Computed values

FeNiCdZn (#25), -2.4% equibiaxial strain in (001); DFT-PBE; D(E) averaged from about 0.2 eV below to about 0.2 eV above EF 0.621 states/eV per atom; Fermi velocity averaged over the Fermi surface 3.495 10⁵ m/s; spin polarization around the Fermi energy -45.39 %; highest spin moment of any atom 2.615 Bohr magnetons; E_strained − E_unstrained 9.283 meV atom⁻¹; mean in-plane stress σ∥ (positive = tensile) -4.148 GPa
ordered Sn0.75Si0.25O2 (#148); SCAN; volume per atom 10.0 Å^3/atom
beta-caesium chloride, +1% uniaxial strain parallel to [110]; DFT-PBEsol; mass density 3.410 g/cm^3; average nearest-neighbor distance ⟨dNN⟩ 3.443 Å; shortest Cs–neighbor distance in the first coordination shell 3.443 Å; longest Cs bond length in the first coordination shell 3.451 Å; ⟨ε⊥⟩ -0.354 %; vs lab value: unstrained CsCl (halite type, Fm-3m): density = 3.23 g/cm³ (high-temperature phase)
Fe2InP (#4), -2.4% equibiaxial strain in (100); DFT-PBEsol; D(E) averaged from about 0.2 eV below to about 0.2 eV above EF 0.724 states/eV per atom; spin polarization around the Fermi energy -64.09 %; highest spin moment of any atom 1.419 Bohr magnetons; E_strained − E_unstrained 8.283 meV atom⁻¹; mean in-plane stress σ∥ (positive = tensile) -4.094 GPa
La4O4SSe (P2/m), +3.6% biaxial strain in the (001) plane; hybrid DFT (HSE06); computed smallest valence-to-conduction band gap at the same k-point 3.675 eV
Ni2In3 (#164), +1.5% equibiaxial strain in (11-20); DFT (LDA); D(E) averaged from about 0.2 eV below to about 0.2 eV above EF 0.321 states/eV per atom; mean in-plane stress σ∥ (positive = tensile) 2.885 GPa
HfTe2 (P-3m1); DFT (LDA); volume per atom 27.5 Å^3/atom
neodymium oxyselenide (Nd2O2Se) (#164); DFT-PBEsol; E_form -3.03 eV atom⁻¹
C54 titanium disilicide (#70), [100] axis strained by +1.5%, remaining dimensions unchanged; DFT-PBE; average nearest-neighbor distance ⟨dNN⟩ 2.555 Å; shortest Ti–neighbor distance in the first coordination shell 2.570 Å; longest Ti bond length in the first coordination shell 2.788 Å
Co3Pd (#12), (001) plane strained biaxially by +1.5%, remaining dimensions unchanged; MACE-MPA-0 (machine-learned potential); E_strained − E_unstrained 6.872 meV atom⁻¹; mean in-plane stress σ∥ (positive = tensile) 5.762 GPa
SnGeBi4Te8, nanosheet, uniaxial strain εyy = +1.5%, y in-plane and ⊥ shortest lattice vector; PET-MAD-S 1.6 (machine-learned potential); E_strained − E_unstrained 1.098 meV atom⁻¹; uniaxial stress (tension positive) 0.922 N/m
LaNiO3 (#167); DFT (r2SCAN); D(E) averaged from about 0.2 eV below to about 0.2 eV above EF 0.314 states/eV per atom
Na2Li3F5 (I4/mmm), -3% biaxial strain in the (001) plane; DFT-PBEsol; computed band-gap energy 7.23 eV
ilmenite LN; rSCAN; computed smallest valence-to-conduction band gap at the same k-point 4.386 eV; vs lab value: LiNbO3 (R3c): smallest direct gap = 4.3 eV (single crystal, 298 K, direct transition)
KBaTiNbO6 (#216); MACE-MPA-0+D3(BJ) (machine-learned potential); volume per atom 13.0 Å^3/atom
ordered ZnS0.875Se0.125 (#156), (0001) plane strained biaxially by +1.5%, remaining dimensions unchanged; DFT-PBE; average nearest-neighbor distance ⟨dNN⟩ 2.377 Å; shortest Zn–neighbor distance in the first coordination shell 2.363 Å; longest Zn bond length in the first coordination shell 2.491 Å